First-principles data

When the ligand transfer F* + AlCl(CH3)2 → CH3* + AlFCl(CH3), which hands CH3 to the added Hf atom (originally bonded to 6 F) on HfF₄(100) with a single HfF₄ unit added (A = 1.52 nm² per surface cell) is calculated with RPBE//r2SCAN+rVV10 (remark: not checked against measurements), the adsorption energy E_ads prior to reaction, with negative values for exothermic adsorption is -0.13 eV, the ΔE (separated reactants → separated products) is 0.45 eV, the reaction energy from the separated reactants to the adsorbed products, before desorption is -0.21 eV and the desorption energy of the product molecule is 0.67 eV.
When an ordered monolayer of the sulfonic acid C8H18O3S (R-SO3H → RSO3* + H*, R = octyl, H* on a surface anion) on clean anatase TiO₂(101) surface (grafting density 5.17 molecules/nm², 2 per simulation cell) is calculated with optB88-vdW on rev-vdW-DF2 geometries (remark: not checked against measurements), the per-molecule reaction energy ΔEr (from the uncoated surface and gaseous reactant, ΔEr < 0 favorable) is -2.45 eV.
We ran B2GP-PLYP-D3(BJ)//ωB97X-D3(BJ) on the gas-phase dissociative electron attachment e⁻ + GaMe2(NSi2H6) → GaMe2⁻ + NSi2H6 (remark: not checked against measurements) and found that its thermodynamic energy threshold E_thr at 0 K is 3.50 eV.
We ran ωB97M-V//ωB97X-D3(BJ) on gaseous Al(iBu) (name: isobutylaluminium) and found that its Al 3s character of the vertically ionized orbital is 32 %, its C 2p character of the vertically ionized orbital is 29 %, its Al 3p character of the vertically ionized orbital is 27 %, its H 1s character of the vertically ionized orbital is 5 %, its fraction of the vertically ionized orbital outside the occupied free-atom shells is 4 % and its r.m.s. radius of the orbital that loses an electron on vertical ionisation is 2.0 angstrom.